Simulation summary

compound; space group; system; functional; remark; result
Fe2P-type Pd2Ge; -; r2SCAN structure; LAK + Boltzmann transport with a constant mean free path; not checked against measurements; "transverse orbital magnetoresistance Δρ/ρ (averaged over three axes, with field times mean free path at 100 T nm) 2.4 %; transverse orbital magnetoresistance Δρ/ρ (averaged over three axes, with field times mean free path at 1000 T nm) 55 %; longitudinal orbital magnetoresistance Δρ/ρ (averaged over three axes, with field times mean free path at 100 T nm) 0.73 %; longitudinal orbital magnetoresistance Δρ/ρ (averaged over three axes, with field times mean free path at 1000 T nm) 13 %"
initially bare Si(100), with buckled dimers (p(2×2)), then modified (added Cl: 1.7 per nm²); -; recoil ejection of Cl from the surface, kick along the outward normal to the Cl atom, which has 1 Cl-Si bond to the surface and is outermost, 1.18 nm² cell at 0 K, one trajectory after a recoil of 5.063 eV; r2SCAN molecular dynamics; -; "kinetic energy of the Cl along the normal (at 10.15 fs) 4.12 eV; kinetic energy of the Cl along the normal (at 22.47 fs) 2.78 eV; kinetic energy of the Cl along the normal (at 37.7 fs) 1.71 eV; kinetic energy of the Cl along the normal (at 57.33 fs) 0.98 eV; kinetic energy of the Cl along the normal (at 80.94 fs) 0.66 eV"
HfO2 with the monoclinic P21/c structure and 6.25% cationic substitution by Ce; -; clamped to the polar phase's (001) plane at +2% biaxial strain, in its own lowest orientation, one quasi-random Hf30Ce2O64 cell; HSE06 on r2SCAN+rVV10 geometries; not checked against measurements; "highest filled level relative to the polar Pca21 film's (aligned at the anions) 0.07 eV; lowest empty level relative to the polar Pca21 film's (aligned at the anions) 0.28 eV"
ZrO2 with the monoclinic P21/c structure and dual cation substitution by La (6.25%) and Ta (6.25%); -; clamped to the polar phase's (001) plane at +2% biaxial strain, in its own lowest orientation, one quasi-random Zr28La2Ta2O64 cell; r2SCAN+rVV10; -; "mean Bader charge of La 2.15 e; mean Bader charge of Zr 2.68 e; mean Bader charge of Ta 3.03 e; mean Bader charge of O -1.34 e"
reaction Ni(CH3CH(CH3)NC(CH3)NC(CH3)CH3)* → Ni* + CH3CH(CH3)NC(CH3)NC(CH3)CH3* on Al/Ni-terminated NiAl(110); -; -; harmonic transition-state theory on rev-vdW-DF2; this method missed its lab check on barriers; "log10 of the forward rate constant in s⁻¹ (200 °C) 5.8; log10 of the forward rate constant in s⁻¹ (300 °C) 7.0; log10 of the forward rate constant in s⁻¹ (400 °C) 7.9; log10 of the backward rate constant in s⁻¹ (300 °C, per site at unit coverages) 9.5"
amorphous InGaZnO4 cooled from the melt at 270 K/ps; -; "In atom (bonded to 6 O; 2.68 Å from the defect) at interstitial H (charge +1; as a hydroxyl; nearest metals In at 2.6 Å, In at 2.7 Å, In at 2.8 Å, Ga at 2.8 Å and Zn at 2.9 Å)"; DFT (r2SCAN); "such values missed their lab check, which had only other elements; a learned potential made the glass; includes a lasting rearrangement of the glass"; "quadrupole coupling C_Q of ¹¹⁵In 201 MHz; field-gradient asymmetry η 0.57"
H_Ti in TiSi2(111) (C54 phase, Si-terminated, site depth 1.8 Å); -; axes a < b < c, H sits at the side of the vacancy, whose formation is included; RPBE on rescaled rev-vdW-DF2 geometries; "the same calculation in rev-vdW-DF2 missed its lab check on pure metals; the clean surface is partly reconstructed; metastable, as the impurity lies lower away from the site"; "substitution energy (H taken from gaseous ½ H2, Ti returned to solid Ti) 3.17 eV; segregation energy (from the like site 4.7 Å deep, negative if this site is favored) -0.74 eV"
bare W(110) against amorphous Si3N4 having 4.3 NH2 and 4.3 NH sites per nm²; -; "initial uptake of Mo(CO)6 after the inhibitor butanal (100 Pa; a full layer wherever it stays), precursor at 10 Pa"; transition-state theory on rev-vdW-DF2//r2SCAN+rVV10 (no better than guessing on published processes); "this method missed its lab check on sticking probabilities; first steps on ideal surfaces, not a film's selectivity; one patch of a glass that a learned potential made; the limits are for a further step that takes 1 s or no time; the slab has a lower form; this approach missed its lab check on selectivity; uptake on W(110) is rough"; "lower limit of log10 of the uptake rate on W(110) over that on Si3N4 (350 °C) -7.0; upper limit of log10 of the uptake rate on W(110) over that on Si3N4 (350 °C) -5.3"
isolated neutral O–Tl atom pair; -; lowest electronic state found, head-on collision, by centre-of-mass energy; scalar-relativistic PBE0; not checked against measurements; "distance of closest approach (at 1000 eV) 0.502 Å; distance of closest approach (at 3000 eV) 0.3383 Å"
short-circuited metal-insulator-metal stack (metal: Rh(111), insulator: wurtzite Al0.67Sc0.33N(0001)); -; 8 cation planes thick, ordered alloy with zigzag chains of the rarer cation, fcc Rh strained to fit the film, abrupt single-domain model, at the interface that the polarization points toward; r2SCAN+rVV10; not checked against measurements; "areal density of contacts from the film's Al to the electrode's Rh 15.7 per nm²; shortest length of contacts from the film's Al to the electrode's Rh 2.52 Å; mean length of contacts from the film's Al to the electrode's Rh 2.75 Å; areal density of contacts from the film's Sc to the electrode's Rh 14.5 per nm²; shortest length of contacts from the film's Sc to the electrode's Rh 2.63 Å; mean length of contacts from the film's Sc to the electrode's Rh 3.10 Å"
adsorbed NH3 on Mo(110) (cyclopentadienyl precoverage 1.7 nm⁻²); -; 1.75 nm² cell; r2SCAN+rVV10//rev-vdW-DF2; the same calculation in rev-vdW-DF2 missed its lab check on clean surfaces; adsorption energy (negative if bound) -0.99 eV
2H-WS2 (P63/mmc) with a substitutional As_S density of 3.7×10²⁰ cm⁻³ (1% of the S sublattice); -; bulk layered crystal, periodic array of neutral dopants, at the undoped r2SCAN+rVV10 lattice, no spin-orbit coupling; r2SCAN on r2SCAN+rVV10 geometries; not checked against measurements; "Fermi level below the valence band edge 0.252 eV; Fermi level below the conduction band edge 1.372 eV"
amorphous In-Ga-Zn-O (In:Ga:Zn = 2:3:1); -; "In atom (neighbours O at 2.04, 2.16, 2.24, 2.28 and 2.39 Å; nearest metal Zn at 3.24 Å; 3.01 Å from the defect) at interstitial H (charge +1; as a hydroxyl; nearest metals Ga at 2.6 Å, In at 2.6 Å, Ga at 2.7 Å, In at 2.8 Å and In at 3.0 Å)"; HSE06 on r2SCAN geometries; "such values missed their lab check, which had only other elements; a learned potential made the glass"; "quadrupole coupling C_Q of ¹¹⁵In 281 MHz; field-gradient asymmetry η 0.12"
(0001) surface of β-Si3N4 terminated by NH2 (6.0 nm⁻²) and NH (6.0 nm⁻²); -; etch step (*N)2(*NH)SiH + H2O(g) → (*N)2(*NH)Si(OH) + H2(g) (H2O replacing H), 1.50 nm² cell; r2SCAN+rVV10; charges from the smooth valence density; "Bader charge of the reacting Si atom at the transition state 3.07 e; Bader charge of the reacting O atom at the transition state -1.35 e"
an isolated pair of neutral Al and Sc atoms; -; lowest electronic state found, the interaction energy over the bare nuclei's repulsion; scalar-relativistic r2SCAN; not checked against measurements; "screening function (0.15 Å apart) 0.369; screening function (0.2 Å apart) 0.282; screening function (0.25 Å apart) 0.222; screening function (0.3 Å apart) 0.182; screening function (0.35 Å apart) 0.151; screening function (0.4 Å apart) 0.122"
one molybdenum atom on free-standing monolayer 1H-MoTe2 with oxygen in place of one tellurium of the upper face; -; where it lands from above; r2SCAN+rVV10; -; "Bader charge of Mo 0.75 e; Hirshfeld moment of Mo 3.47 μB; net spin moment 4 μB; shortest Mo-O distance 2.02 Å; shortest Mo-Mo distance 2.75 Å; shortest Mo-Te distance 2.78 Å"
amorphous Ga-Zn oxide (Ga:Zn = 1:1); -; "O atom (bonded to 1 Ga and 2 Zn; 2.81 Å from the defect) at an O vacancy holding one H (charge +1; as H on metal; the missing O was bonded to 3 Ga; nearest metals Ga at 1.7 Å, Ga at 2.0 Å, Ga at 2.7 Å, Zn at 3.2 Å and Zn at 3.2 Å)"; HSE06 on r2SCAN geometries; "such values missed their lab check; a learned potential made the glass; the sign means little, as η is near 1"; quadrupole coupling C_Q of ¹⁷O 4.81 MHz
MoO2Br2(ads) → MoOBr2(ads) + O(ads) on Si-terminated tetragonal MoSi2(112); -; -; r2SCAN+rVV10//rev-vdW-DF2; the same calculation in rev-vdW-DF2 missed its lab check; "activation barrier from the adsorbed reactant 0.01 eV; energy of the transition state relative to the gas-phase reactant -3.32 eV"
amorphous In-Ga-Zn oxide (In:Ga:Zn = 2:1:1); -; O atom (bonded to 1 In, 1 Ga and 2 Zn at 1.83 to 2.19 Å), defect-free, quenched sample 4; HSE06 on r2SCAN geometries; "such values missed their lab check; a learned potential made the glass"; quadrupole coupling C_Q of ¹⁷O -1.00 MHz
H interstitial in 1:4:1 (In:Ga:Zn) amorphous In-Ga-Zn oxide; -; -; HSE06 (relaxed in HSE06); "a learned potential made the glass; not checked against measurements; leaves out levels buried in the valence band; some of its traps are shallow in r2SCAN, and may ionise in a larger cell"; standard deviation over sites of the filled Kohn-Sham defect level (charge -1, as a hydroxyl beside two trapped electrons) 0.35 eV
perovskite-phase SrTiO3 with La occupying 1 of the Sr sites and Al occupying 1 of the Ti sites in 4 formula units; -; lowest arrangement found, (110) film clamped to the lattice of SrRuO3, space group P1, pseudocubic axes a ≤ b, single domain at 0 K and fixed strain; r2SCAN+rVV10 with PBEsol's Born charges and ε∞; "this method missed its lab check; functionals disagree on how polar it is; for one orientation of the dopants; the cell is polar, so this may be a frozen ferroelectric's response; its symmetry isn't settled; omits the quantum motion that keeps real SrTiO3 non-polar"; "permittivity between fields of ±1 MV/cm (normal to the film) 120; polarization induced by 1 MV/cm (normal to the film, in the stiffer sense) 9.26 μC/cm²; energy density stored at 1 MV/cm (normal to the film, in the stiffer sense) 3.80 J/cm³"
gas-phase reaction CH3F → CH3 + F; -; -; rev-vdW-DF2//PBE0-D3(BJ); not checked against measurements; reaction enthalpy at 298 K 485.2 kJ/mol
NbSi2; P6_222, #180; -; PBEsol on rescaled r2SCAN geometries; not checked against measurements; bulk ballistic conductance per area at 300 K (along [11-20]) 0.360 ×10¹⁵ S/m²
gas-phase dissociative ionization e⁻ + SiMe2(CF3) → SiMe(CF3) + CH3⁺ + 2 e⁻; -; -; B2GP-PLYP-D3(BJ)//ωB97X-D3(BJ); not checked against measurements; thermochemical threshold energy at 0 K 12.49 eV
SiCl3* -> SiCl2* + Cl* on PtSi(011) with Si termination, in the b < a < c setting; -; -; rev-vdW-DF2; this method missed its lab check; activation barrier from the adsorbed reactant 0.37 eV
aqueous cleavage of the Si-Si bond of Si(OSiH3)3-SiH3 (a cluster model of silicon under its native oxide) by water; -; 3 further explicit waters, in pure water, an alternative to the lowest path found, associative path; r2SCAN-D4/SMD//B3LYP-D4; this method missed its lab check; Gibbs energy barrier at 25 °C (largest rise from the reactants or any minimum reached first) 110.3 kJ/mol
the reaction SiCl2I2* → SiClI2* + Cl* on Si-terminated TaSi2(10-12); -; -; optB88-vdW//rev-vdW-DF2; not checked against measurements; reaction energy (each species adsorbed separately) -1.31 eV
substitution step from [Zr(C2H4NO2)(OH)3(H2O)] + C2H5NO2 to [Zr(C2H4NO2)2(OH)2(H2O)] + H2O in water; -; ligand, in any protonation state: glycinate; r2SCAN-D4/SMD//B3LYP-D4 with no outer waters; not checked against measurements, and ωB97M-V/SMD's mean absolute error on binding constants is 8.1 log units; log10 of the equilibrium constant at 25 °C 2.4
CH adsorbed on an aluminum-terminated γ-TiAl(110) slab; -; -; RPBE//rev-vdW-DF2; the same calculation in rev-vdW-DF2 missed its lab check; formation energy (against CH4(g) and H2(g)) 1.13 eV
ZrF4 (β polymorph), (-111) surface; -; top Zr atom (originally bonded to 6 F) carrying 1 NH3, 1.80 nm² cell; r2SCAN+rVV10; a state may be metastable; "Bader charge of the Zr atom 2.86 e; total Bader charge of the ligands 0.15 e; outward displacement of the Zr atom 0.11 Å; length of the Zr atom's shortest bond to the surface 2.07 Å; number of the Zr atom's remaining bonds to the surface 5"
an adlayer of CH3 on Ru/Si-terminated CsCl-type RuSi(110); -; 0.97 nm² cell; rev-vdW-DF2; "not checked against measurements; the surface itself rearranges; at best metastable in rev-vdW-DF2; a forced packing, past saturation"; mean adsorption energy per adsorbate (negative if bound) (13.4 per nm²) -0.97 eV
wurtzite GaN with Ge on 12.5% of the cation sites and compensating vacancies on 4.17% of the cation sites; -; stress-free, one quasi-random Ga40Ge6N48 cell, uniform polarization reversal through the layered hexagonal structure; DFT (LDA); "the same calculation in r2SCAN+rVV10 missed its lab check; real films switch at far lower fields"; "intrinsic coercive field from the path's steepest slope (forward) 37.8 MV/cm; intrinsic coercive field from the path's steepest slope (backward) 36.3 MV/cm"